Simulation summary

| crystal | symmetry | system | functional | remark | result |
|---|---|---|---|---|---|
| CHF3 adsorbed on bare Ni(111) | - | coverage 1.20 per nm², intact | r2SCAN+rVV10 | - | deformation energy of the surface 0.00 eV; deformation energy of the adsorbate 0.00 eV; interaction energy of the deformed adsorbate and surface -0.26 eV; nonlocal dispersion term of the adsorption energy -0.18 eV; zero-point energy change on adsorption 0.01 eV; highest harmonic wavenumber of the adsorbate 3063 cm-1 |
| amorphous Al2O3 surface at a coverage of 7.2 OH per nm² | - | surface O atom (bonded to 3 Al, and to Mg of the adsorbate; 2.6 Å below the adsorbate-free surface's top heavy atom; one of 2 alike) beside adsorbed MgCp2 (with a ligand detached from its metal), coverage 0.90 per nm² | r2SCAN on r2SCAN+rVV10 geometries | one small patch, and a learned potential made the glass; the surface is metastable, as it has a lower form; partly dissociated, with a bond stretched by over 18%; a bond of the surface opens | Bader charge of O (ground state) -1.67 e; Bader charge of O (with the core hole, counting its charge) -0.96 e; range of the initial-state O 1s shifts over the like atoms (highest less lowest) 0.10 eV |
| AlN | P63mc | Al vacancy at the perfect basal screw dislocation, Burgers vector 1/3⟨11-20⟩, line along ⟨11-20⟩, core structure: shuffle set, in the middle of a six-membered ring, one defect per 12.4 Å of line | HSE06 on r2SCAN geometries | not checked against measurements | transition level above the bulk valence band (+1/0, in the bulk) 1.02 eV; transition level above the bulk valence band (0/-1, in the bulk) 2.04 eV; transition level above the bulk valence band (-1/-2, in the bulk) 2.34 eV; transition level above the bulk valence band (-2/-3, in the bulk) 2.79 eV |
| gas-phase conversion of RhCl3 to Rh(PH2)Cl2 via protonolysis by PH3 with release of HCl | - | - | ωB97X-D3(BJ) | a ground state's spin is unsure | reaction entropy at 298 K and 1 bar 6.7 J/(mol K); zero-point contribution to the reaction enthalpy -1.2 kJ/mol |
| unpassivated GaN(10-10) surface | - | reaction H2S → SH* + H* (dissociative adsorption), 0.99 nm² cell | RPBE//r2SCAN+rVV10 | not checked against measurements | reaction energy (from the separated reactants to the product) -2.19 eV |
| CoCp(CO)2 adsorbed on a free monolayer of MoS2, with one top S in 16 missing | - | coverage 0.72 per nm², intact | rev-vdW-DF2//r2SCAN+rVV10 | not checked against measurements; at best metastable, as a reacted form is lower in r2SCAN+rVV10 | adsorption energy (negative if bound) -0.56 eV |
| non-crystalline In–Ga–Zn oxide with [In]:[Ga]:[Zn] = 3:1:2 | - | O atom (bonded to 1 In, 1 Ga and 2 Zn; 3.33 Å from the defect) at an O vacancy (charge 0; the missing O was bonded to 1 In and 2 Zn; nearest metals Zn at 1.7 Å, Zn at 1.8 Å, In at 1.8 Å, In at 3.2 Å and Ga at 3.5 Å) | HSE06 on r2SCAN geometries | such values missed their lab check; a learned potential made the glass; the sign means little, as η is near 1 | quadrupole coupling C_Q of ¹⁷O 1.56 MHz |
| S at the Σ13 symmetric tilt grain boundary of hcp Ru with boundary plane (31-40) and tilt axis [0001] | - | one solute atom per 0.83 nm² | GGA-PBEsol | the same calculation in r2SCAN missed its lab check | segregation energy from a substitutional site in bulk Ru (negative if bound) (most stable site) -2.47 eV |
| OH-covered bixbyite In2O3(111), bridging OH site density 3.4 per nm² | - | reaction O-InMe2* + OH → O-InMe(OH)* + Me (ligand's substitution by a radical; following O-H* + InMe3 → O-InMe2* + CH4; the grafted In is bonded to one O and one OH of the surface), 1.78 nm² cell | transition-state theory on HSE06-D3(BJ)//r2SCAN+rVV10 | not checked against measurements; a barrierless path may exist; a lower path may exist; the surface has already gained unpaired spins | log10 of the rate constant of crossing the barrier in s⁻¹ (from the adsorbed state, 100 °C) 10.9; log10 of the rate constant of crossing the barrier in s⁻¹ (from the adsorbed state, 200 °C) 11.3; log10 of the rate constant of crossing the barrier in s⁻¹ (from the adsorbed state, 300 °C) 11.5; log10 of the rate constant of crossing the barrier in s⁻¹ (from the adsorbed state, 400 °C) 11.7 |
| TiB2 | P6/mmm, hexagonal | migration of the Zn interstitial | optB86b-vdW on r2SCAN geometries | not checked against measurements; may not be converged with the cell's size | solution energy at the highest saddle (against bulk Zn) 10.55 eV |
| clean monoclinic HfO2(001) surface | - | surface O atom (bonded to 2 Hf, and to C of the adsorbate; 0.2 Å above the adsorbate-free surface's top heavy atom; one of 2 alike) beside intact adsorbed CoCp(CO)2, coverage 0.95 per nm² | r2SCAN on r2SCAN+rVV10 geometries | the surface is metastable, as it has a lower form; a bond of the surface opens | Bader charge of O (ground state) -1.26 e; range of the initial-state O 1s shifts over the like atoms (highest less lowest) 0.31 eV |
| Si | - | Au_Si-In_Si pair, charge +1, spin 1/2, about Cs symmetry, nucleus: Si with 4 Si at 2.33 to 2.36 Å, 6.19 Å from the atom with the most spin, mean of 2 alike | DD-PBE0 on HSE06 geometries | the isotropic part lacks core polarization | isotropic ²⁹Si hyperfine coupling a -5.55 MHz; axial ²⁹Si hyperfine coupling b (A∥ = a + 2b) -3.62 MHz |
| an extra O atom in amorphous Ni55W45 | - | mean over cells, without zero-point energy | r²SCAN | not checked against measurements; the glass itself settled at a site, which makes this unsure; a cell of the glass isn't fully settled; the settled glass's own saddles weren't calculated, which makes the barrier unsure; a most stable site has a host atom moved to another place, and a lower one may have been missed; for H in metallic glasses such barriers are mostly above the measured ones; a learned potential made the glass | activation energy of diffusion 1.93 eV |
| a free-standing (110) film of 6 cation layers cut from rutile (P42/mnm) GeO2 | - | 2×1 cell, bare, doped with 2 Al for Ge and 1 O vacancy per 36 Å² cell, dopants in the outermost cation layer | r2SCAN+rVV10 | not checked against measurements; the k-mesh can miss a band edge | ionisation energy (face near the dopants) 6.77 eV; ionisation energy (far face) 7.50 eV; electron affinity (face near the dopants) 5.26 eV; electron affinity (far face) 5.99 eV; computed band gap (counting any surface states) 1.51 eV |
| 4H-SiC | - | point defect Pd_Si, 4H polytype, charge -2, spin 1, on the hexagonal site of Si, about C3v symmetry, nucleus: Si with 4 C at 1.81 to 1.91 Å, 3.1 Å from the atom with the most spin, mean of 3 alike | r2SCAN on HSE06 geometries | the ground state is unsure | net spin on the atom (in its Voronoi cell) 0.004 electrons |
| c-BN | - | point defect Mn_B, charge +1, spin 1/2, about D2d symmetry, nucleus: B with 4 N at 1.55 to 1.57 Å, 4.44 Å from the atom with the most spin, mean of 4 alike | PBEsol on HSE06 geometries | not a gapped ground state in this method | isotropic ¹¹B hyperfine coupling a 0.28 MHz; axial ¹¹B hyperfine coupling b (A∥ = a + 2b) 0.28 MHz; quadrupole coupling eQVzz/h of ¹¹B -0.16 MHz; net spin on the atom (in its Voronoi cell) 0.000 electrons |